Simulation summary

[r²SCAN+rVV10] freestanding anatase-phase (I41/amd) TiO2 nanosheet with (100) faces and 8 cation layers, -2% in-plane biaxial strain, unpassivated (remark: not checked against measurements; these methods wrongly put other TiO2 phases below rutile): energy relative to the bulk rutile (P42/mnm) phase without strain = 275.8 meV per cation, energy of the equally strained crystal that it was cut from relative to the bulk rutile (P42/mnm) phase without strain = 24.2 meV per cation